Calculations on CoAuAl2 [Fm-3m] with GGA-PBEsol yield an elastic constant C44 of 79.04 GPa, a Drude plasma energy (mean over directions) of 5.996 eV, a resistivity times mean free path, ρλ (mean over directions) of 8.124 10⁻¹⁶ Ω m² and a Poisson's ratio (Hill average) of 0.410. With GGA-PBEsol, we obtain for rock-salt BaO [Fm-3m] an elastic constant C44 of 34.16 GPa, a Poisson's ratio (Hill average) of 0.292, a longitudinal speed of sound in a polycrystal of 4.563 km/s, a transverse speed of sound in a polycrystal of 2.472 km/s and an elastic Debye temperature of 299.2 K. In the lab, it shows a C44 of 34.4 GPa (rocksalt), a Poisson's ratio of 0.297 (rock salt, 298 K, adiabatic, Hill average of single-crystal constants, ultrasonic pulse), a longitudinal speed of sound of 4.523 km/s (rock salt, 298 K, adiabatic, Hill average of single-crystal constants, ultrasonic pulse), a transverse speed of sound of 2.436 km/s (rock salt, single crystal, 298 K, Hill average from single-crystal constants, ultrasonic pulse) and a Debye temperature of 290.9 K (rock salt, 298 K, from elastic constants, Hill average of single-crystal elastic constants, ultrasonic pulse). Calculations on rhombohedral LiBiSe2 [R-3m, #166] with PET-OMAD-S (machine-learned potential) yield an elastic constant C44 of 21.55 GPa, a Poisson's ratio (Hill average) of 0.258, a longitudinal speed of sound in a polycrystal of 3.192 km/s, a transverse speed of sound in a polycrystal of 1.823 km/s and an elastic Debye temperature of 211.1 K. With GGA-PBEsol, we obtain for zinc blende cadmium sulphide [F-43m, #216] (at 4 GPa) an elastic constant C44 of 22.56 GPa, a Poisson's ratio (Hill average) of 0.414, a longitudinal speed of sound in a polycrystal of 4.391 km/s, a transverse speed of sound in a polycrystal of 1.680 km/s and an elastic Debye temperature of 198.6 K. Measurements on CdS (P63mc) at ambient pressure find a longitudinal speed of sound of 4.5 km/s (300 K) and a Debye temperature of 216 K (calorimetric, low-temperature limit, T = 0; Mn impurity present). Measurements on CdS (hexagonal, P63mc) at ambient pressure find a Poisson's ratio of 0.38 (293 K, polycrystal average from single-crystal data). Measurements on CdS (hexagonal, class 6mm, P63mc) at ambient pressure find a transverse speed of sound of 1800 m/s (piezoelectrically stiffened shear mode v4D). Calculations on BaMg2Sb2 [P-3m1] with PET-OMAD-S (machine-learned potential) yield an elastic constant C44 of 27.62 GPa, a Poisson's ratio (Hill average) of 0.238, a longitudinal speed of sound in a polycrystal of 3.892 km/s, a transverse speed of sound in a polycrystal of 2.281 km/s and an elastic Debye temperature of 238.2 K. Calculations on rhombohedral gallium(III) selenide (Ga2Se3) [R-3c, #167] with GGA-PBEsol yield an elastic constant C44 of 11.16 GPa, a Poisson's ratio (Hill average) of 0.381, a longitudinal speed of sound in a polycrystal of 4.109 km/s, a transverse speed of sound in a polycrystal of 1.804 km/s and an elastic Debye temperature of 218.8 K. With PET-OMAD-S (machine-learned potential), we obtain for In2PAs [I-42d] an elastic constant C44 of 38.96 GPa, a Poisson's ratio (Hill average) of 0.292, a Vickers hardness (empirical estimate) of 4.320 GPa, a longitudinal speed of sound in a polycrystal of 4.328 km/s, a transverse speed of sound in a polycrystal of 2.345 km/s and an elastic Debye temperature of 260.4 K. Calculations on hexagonal beryllium (Be) [P63/mmc, #194] (at 4.5 GPa) with PET-OMAD-S (machine-learned potential) yield an elastic constant C44 of 158.7 GPa, a Poisson's ratio (Hill average) of 0.111, a longitudinal speed of sound in a polycrystal of 12.93 km/s, a transverse speed of sound in a polycrystal of 8.554 km/s and an elastic Debye temperature of 1420 K. In the lab, Be (P63/mmc) at ambient pressure shows a transverse speed of sound of 8880 m/s (293 K). In the lab, Be (hcp, P63/mmc) at ambient pressure shows a C44 of 154.9 GPa (single crystal, 298 K) and a longitudinal speed of sound of 12720 m/s (293 K). In the lab, Be (hexagonal, P63/mmc) at ambient pressure shows a Poisson's ratio of 0.05 and a Debye temperature of 1000 K (mean characteristic temperature).